Calculated properties

* Si(100)-(2×1), with one NH2 and one H on each dimer, and every NH2 on the same side of the row versus amorphous SiO2 with 4.1 OH per nm², initial uptake of RuO4 with no inhibitor, precursor at 10 Pa: transition-state theory on rev-vdW-DF2//r2SCAN+rVV10 (no better than guessing on published processes) (remark: this method missed its lab check on sticking probabilities; first steps on ideal surfaces, not a film's selectivity; one patch of a glass that a learned potential made; the limits are for a further step that takes 1 s or no time; the slab has a lower form; this approach missed its lab check on selectivity) lower limit of log10 of the uptake rate on nitrided Si over that on SiO2 at 150 °C 12.2, lower limit of log10 of the uptake rate on nitrided Si over that on SiO2 at 250 °C 10.7, lower limit of log10 of the uptake rate on nitrided Si over that on SiO2 at 350 °C 9.6, upper limit of log10(R_nitrided Si/R_SiO2) at 150 °C 24.7, upper limit of log10(R_nitrided Si/R_SiO2) at 250 °C 23.1, upper limit of log10(R_nitrided Si/R_SiO2) at 350 °C 21.9